First-principles data

Crystal & Case & Method & Remark & Result \\
\hline
loss of one Cl atom from adsorbed BHCl₂ to the Ni(111) surface, leaving BHCl* and Cl* & - & optB88-vdW//rev-vdW-DF2 & the same calculation in rev-vdW-DF2 missed its lab check & forward activation barrier from the adsorbed reactant 0.13 eV; transition-state energy relative to the gas-phase reactant -1.30 eV \\
loss of one H atom from adsorbed H₂O to the Ru(101̄5) surface, leaving OH* and H*, at an oxygen precoverage of 13.3 atoms per nm² & 1.35 nm² cell & RPBE//rev-vdW-DF2 & the layer rearranges into a higher form than its reference, and a lower one may exist; the barrier may be too high, as the path starts above the reactants' lowest state; the search may have missed a lower arrangement of the layer; the reactant is unbound in this method, so this means little & forward activation barrier from the adsorbed reactant 1.71 eV \\
the reaction cyclo[CCHCHCHCH]* → CHCHCHCCH* on Cu(111) & - & RPBE//rev-vdW-DF2 & - & forward activation barrier from the adsorbed reactant 1.91 eV \\
the reaction SiCl2OCH3* → SiClOCH3* + Cl* on Si-terminated TaSi2(10-12) & - & RPBE//rev-vdW-DF2 & the surface itself rearranges & forward activation barrier from the adsorbed reactant 0.78 eV \\
Ir(CO)_ads → Ir_ads + CO_ads on iridium (111) & - & RPBE//rev-vdW-DF2 & - & forward activation barrier from the adsorbed reactant 0.73 eV \\
elementary step SiF₃N(CH₃)₂* → N(CH₃)₂* + SiF₃* on Ni-terminated δ-phase Ni₂Si(100) (b < a < c setting) & - & r²SCAN+rVV10//rev-vdW-DF2 & the same calculation in rev-vdW-DF2 missed its lab check; DFT didn't follow the whole path & forward activation barrier from the adsorbed reactant 0.99 eV; transition-state energy relative to the gas-phase reactant -0.37 eV \\
decomposition of the HBr adsorbate to Br and H adatoms on molybdenum (321) & - & rev-vdW-DF2 & this method missed its lab check; the saddle is mainly another motion than the bond's breaking & forward activation barrier from the adsorbed reactant 0.11 eV; transition-state energy relative to the gas-phase reactant -0.49 eV \\
H atom transfer from adsorbed SiHI₂ to the Si-terminated Mo₃Si(110) surface, leaving SiI₂* & - & r²SCAN+rVV10//rev-vdW-DF2 & the same calculation in rev-vdW-DF2 missed its lab check & forward activation barrier from the adsorbed reactant 0.54 eV \\
conversion of cyclo[CH(SiH₂)CHCHCHCH]* to cyclo[CH(SiH)CHCHCHCH]* + H* over PtSi(011) (Si-terminated, axes chosen so that b < a < c) & - & rev-vdW-DF2 & this method missed its lab check; the barrier may be too low, as DFT didn't follow the whole path & forward activation barrier from the adsorbed reactant 0.75 eV \\
the reaction AlCpCl* → AlCl* + (Cp)* on Al-terminated γ-TiAl(110) & - & r²SCAN+rVV10//rev-vdW-DF2 & the same calculation in rev-vdW-DF2 missed its lab check; the saddle has no imaginary mode on a rigid slab; the slab's lower magnetic state isn't used & forward activation barrier from the adsorbed reactant 0.44 eV \\
elementary step SiCl₃OC(CH₃)(CHC(CH₃)(O))* → SiCl₂OC(CH₃)(CHC(CH₃)(O))* + Cl* over the Si-terminated CoSi₂(111) slab & - & rev-vdW-DF2 & this method missed its lab check; a lower, chelated state may have been missed & forward activation barrier from the adsorbed reactant 1.04 eV \\
reaction CH2CH* → CH2C* + H* on Si-terminated ZrSi2(021) (axes c < a < b) & - & optB88-vdW//rev-vdW-DF2 & the same calculation in rev-vdW-DF2 missed its lab check & forward activation barrier from the adsorbed reactant 0.95 eV \\
reaction TaH2(Cp)* → TaH(Cp)* + H* on N-terminated ε-TaN(10-11) & - & RPBE//rev-vdW-DF2 & the barrier may be too low, as DFT didn't follow the whole path & forward activation barrier from the adsorbed reactant 0.71 eV \\
loss of one H atom from adsorbed SiHCH₃ to the Co(0001) surface, leaving SiCH₃* and H* & - & RPBE//rev-vdW-DF2 & - & forward activation barrier from the adsorbed reactant 0.02 eV \\
reaction Rh(cod)(Cp)* → Rh(cyclo[CH2CH2CHCHCH2CHCHCH])(Cp)* + H* on Rh(111) & cod: 1,5-cyclooctadiene & rev-vdW-DF2 & this method missed its lab check & forward activation barrier from the adsorbed reactant 0.83 eV; transition-state energy relative to the gas-phase reactant -0.71 eV \\
conversion of Ru(CH₂C(CH)CH₂)(CO)₃* to Ru(CO)₃* plus CH₂C(CH)CH₂* on the RuAl(100) slab terminated by aluminum & - & r²SCAN+rVV10//rev-vdW-DF2 & the same calculation in rev-vdW-DF2 missed its lab check & forward activation barrier from the adsorbed reactant 0.50 eV \\
decomposition of adsorbed CH₃C(C)CH to adsorbed CH₃CCH and adsorbed atomic carbon on Al/Ni-terminated NiAl(110) & - & r²SCAN+rVV10//rev-vdW-DF2 & the same calculation in rev-vdW-DF2 missed its lab check & forward activation barrier from the adsorbed reactant 0.91 eV \\
reaction Nb(N(CH3)2)2* → Nb(N(CH3)2)* + N(CH3)2* on Si-terminated NbSi2(10-12) & - & rev-vdW-DF2 & this method missed its lab check & forward activation barrier from the adsorbed reactant 0.57 eV \\
RhCl(CO)₂* → RhCl(CO)* + CO* on Al/Rh-terminated RhAl(110) & - & RPBE//rev-vdW-DF2 & it probably has a faster way to split & forward activation barrier from the adsorbed reactant 0.19 eV; transition-state energy relative to the gas-phase reactant -1.68 eV \\
CoH(PF₃)₄* → CoH(PF₃)₃* + PF₃* on Co/Si-terminated CoSi(100) & - & r²SCAN+rVV10//rev-vdW-DF2 & the same calculation in rev-vdW-DF2 missed its lab check; only an estimate, as no saddle converged; the slab's lower magnetic state isn't used & forward activation barrier from the adsorbed reactant 0.42 eV; transition-state energy relative to the gas-phase reactant -0.42 eV \\
SiHI₂_ad → SiI₂_ad + H_ad on IrSi (011) (Si-terminated, axes b < a < c) & - & RPBE//rev-vdW-DF2 & - & forward activation barrier from the adsorbed reactant 0.47 eV \\
the reaction AlHBr* → AlBr* + H* on Al-terminated Al3Ti(110) & - & rev-vdW-DF2 & this method missed its lab check & forward activation barrier from the adsorbed reactant 0.36 eV \\
SiFN(CH₃)₂(ads) → N(CH₃)₂(ads) + SiF(ads) on C54-phase TiSi₂(111) with Si termination & - & RPBE//rev-vdW-DF2 & - & forward activation barrier from the adsorbed reactant 0.53 eV \\
dissociation step *BH₂OH → *BH₂ + *OH on the (110) facet of W & - & r²SCAN+rVV10//rev-vdW-DF2 & the same calculation in rev-vdW-DF2 missed its lab check & forward activation barrier from the adsorbed reactant 0.70 eV; transition-state energy relative to the gas-phase reactant -2.01 eV \\